Simulation summary

When Li2TaOsO6 (R3) is calculated with PET-OMat-S (machine-learned potential), the volume is 11 Å³/atom.

We ran rev-vdW-DF2 on Sn5MgO6 (P4mm) and found that its mean electron mass is 0.40 m_e.